Simulation summary

Q: What does r2SCAN+rVV10 give for w-GaN:Lu with Lu at 33.3% of cation sites ((0001) monodomain film, in-plane biaxial strain -3%, a single quasi-random Ga32Lu16N48 configuration) (remark: not checked against measurements)?
A: The piezoelectric constant e33 is 0.89 C/m², the piezoelectric constant e31 is -0.63 C/m², the piezoelectric constant e15 is -0.52 C/m² and the piezoelectric constant e31,f of a clamped film is -1.03 C/m².

Q: What does r2SCAN+rVV10 give for wurtzite AlN co-doped with Zn (8.33% of cation sites) and Ta (4.17% of cation sites) (unstressed single-domain crystal, disorder represented by a single Al42Zn4Ta2N48 quasirandom cell) (remark: not checked against measurements)?
A: The piezoelectric constant e33 is 1.58 C/m², the piezoelectric constant e31 is -0.57 C/m², the piezoelectric constant e15 is -0.30 C/m² and the piezoelectric constant e31,f of a clamped film is -1.09 C/m².

Task: estimate the LDA result for La/Nb co-substituted Pca2₁ HfO2 (La on 6.25% of cation sites, Nb on 6.25% of cation sites) (one Hf28La2Nb2O64 quasi-random supercell as a single-domain (001) film, equibiaxial strain of -2%, Voigt axes set with 1 on the long axis and 3 on the polarization vector counted from the fluorite structure) (remark: not checked against measurements).
Answer: piezoelectric constant e33 -1.11 C/m², piezoelectric constant e31 -0.84 C/m², piezoelectric constant e32 -1.31 C/m², piezoelectric constant e15 0.03 C/m² and piezoelectric constant e24 0.97 C/m²

Task: estimate the LDA result for polar orthorhombic (Pca21) ZrO2 with Ti on 12.5% of the cation sites (stress-free, one quasi-random Zr28Ti4O64 cell, single domain, axis 1 the long one and 3 along the polarization as counted from fluorite) (remark: not checked against measurements).
Answer: piezoelectric constant e33 -2.15 C/m², piezoelectric constant e31 -2.22 C/m², piezoelectric constant e32 -2.21 C/m², piezoelectric constant e15 -0.40 C/m² and piezoelectric constant e24 0.88 C/m²

Task: estimate the PBEsol result for wurtzite GaN with Nd on 25% of the cation sites (stress-free, one quasi-random Ga36Nd12N48 cell, single domain) (remark: not checked against measurements).
Answer: piezoelectric constant e33 1.25 C/m², piezoelectric constant e31 -0.65 C/m², piezoelectric constant e15 -0.40 C/m² and piezoelectric constant e31,f of a clamped film -1.20 C/m²

Q: What does r2SCAN give for polar orthorhombic (Pca21) HfO2 with Ca on 6.25% of the cation sites and compensating vacancies on 3.12% of the O sites (0 GPa, Hf30Ca2O62 quasirandom supercell, single configuration, single domain, 1-axis on the long axis, 3-axis on the polarization vector as defined from cubic fluorite) (remark: not checked against measurements)?
A: The piezoelectric constant e33 is -1.06 C/m², the piezoelectric constant e31 is -1.38 C/m², the piezoelectric constant e32 is -1.41 C/m², the piezoelectric constant e15 is -0.25 C/m² and the piezoelectric constant e24 is 0.51 C/m².

Q: What does HSE06 give for wurtzite AlN doped with La (25% of all cation sites), with the dopants restricted to alternating c-planes (relaxed lattice, Al36La12N48 simulation cell, single ferroelectric domain) (remark: not checked against measurements)?
A: The piezoelectric constant e33 is 0.70 C/m², the piezoelectric constant e31 is -0.39 C/m², the piezoelectric constant e15 is -0.62 C/m² and the piezoelectric constant e31,f of a clamped film is -0.63 C/m².

Q: What does r2SCAN give for wurtzite GaN co-doped with Mg (16.7% of cation sites) and Ti (16.7% of cation sites) ((0001) monodomain film, in-plane biaxial strain 0%, a single quasi-random Ga32Mg8Ti8N48 configuration) (remark: not checked against measurements)?
A: The piezoelectric constant e33 is 1.07 C/m², the piezoelectric constant e31 is -0.40 C/m², the piezoelectric constant e15 is -0.21 C/m² and the piezoelectric constant e31,f of a clamped film is -0.80 C/m².

Task: estimate the LDA result for polar orthorhombic (Pca21) Hf0.5Zr0.5O2 with Sr on 3.12% of the cation sites and compensating vacancies on 1.56% of the O sites ((001) film at +3% biaxial strain, one quasi-random Zr16Hf15SrO63 cell, single domain, axis 1 the long one and 3 along the polarization as counted from fluorite) (remark: not checked against measurements).
Answer: piezoelectric constant e33 -2.42 C/m², piezoelectric constant e31 -2.99 C/m², piezoelectric constant e32 -2.14 C/m², piezoelectric constant e15 -0.62 C/m² and piezoelectric constant e24 0.39 C/m²

Q: What does r2SCAN+rVV10 give for Ga/F co-substituted polar orthorhombic ZrO2, Ga at 6.25% of the cation sublattice and F at 3.12% of the anion sublattice (0 GPa, Zr30Ga2O62F2 quasirandom supercell, single configuration, single domain, 1-axis on the long axis, 3-axis on the polarization vector as defined from cubic fluorite) (remark: not checked against measurements)?
A: The piezoelectric constant e33 is -1.69 C/m², the piezoelectric constant e31 is -2.09 C/m², the piezoelectric constant e32 is -1.95 C/m², the piezoelectric constant e15 is -0.43 C/m² and the piezoelectric constant e24 is 0.81 C/m².

Task: estimate the LDA result for wurtzite GaN with Mg on 8.33% of the cation sites and Hf on 8.33% of the cation sites ((0001) film at 0% biaxial strain, one quasi-random Ga40Mg4Hf4N48 cell, single domain) (remark: not checked against measurements).
Answer: piezoelectric constant e33 1.30 C/m², piezoelectric constant e31 -0.53 C/m², piezoelectric constant e15 -0.31 C/m² and piezoelectric constant e31,f of a clamped film -0.97 C/m²

Q: What does PBEsol give for w-BeO:Zn with Zn at 50% of cation sites (unstressed single-domain crystal, disorder represented by a single Be24Zn24O48 quasirandom cell) (remark: not checked against measurements)?
A: The piezoelectric constant e33 is 1.08 C/m², the piezoelectric constant e31 is -0.43 C/m², the piezoelectric constant e15 is -0.29 C/m² and the piezoelectric constant e31,f of a clamped film is -0.84 C/m².

Task: estimate the PBEsol result for Zn0.67Mg0.33O (wurtzite), Hf content 4.17% of cation sites, compensating cation vacancies 4.17% of cation sites (unstressed single-domain crystal, disorder represented by a single Zn28Mg16Hf2O48 quasirandom cell) (remark: not checked against measurements).
Answer: piezoelectric constant e33 1.63 C/m², piezoelectric constant e31 -0.46 C/m², piezoelectric constant e15 -0.37 C/m² and piezoelectric constant e31,f of a clamped film -1.68 C/m²

Task: estimate the LDA result for w-AlN:Lu with Lu at 33.3% of cation sites ((0001) monodomain film, in-plane biaxial strain 0%, a single quasi-random Al32Lu16N48 configuration) (remark: not checked against measurements).
Answer: piezoelectric constant e33 2.35 C/m², piezoelectric constant e31 -0.77 C/m², piezoelectric constant e15 -0.32 C/m² and piezoelectric constant e31,f of a clamped film -2.22 C/m²

Task: estimate the PBEsol result for w-GaN:Gd with Gd at 33.3% of cation sites ((0001) monodomain film, in-plane biaxial strain -3%, a single quasi-random Ga32Gd16N48 configuration) (remark: not checked against measurements).
Answer: piezoelectric constant e33 0.70 C/m², piezoelectric constant e31 -0.77 C/m², piezoelectric constant e15 -0.68 C/m² and piezoelectric constant e31,f of a clamped film -1.09 C/m²

Q: What does PBEsol give for polar orthorhombic HfO2 (space group 29) with a cation-site Ce fraction of 6.25% (0 GPa, Hf30Ce2O64 quasirandom supercell, single configuration, single domain, 1-axis on the long axis, 3-axis on the polarization vector as defined from cubic fluorite) (remark: not checked against measurements)?
A: The piezoelectric constant e33 is -1.42 C/m², the piezoelectric constant e31 is -1.50 C/m², the piezoelectric constant e32 is -1.41 C/m², the piezoelectric constant e15 is -0.19 C/m² and the piezoelectric constant e24 is 0.68 C/m².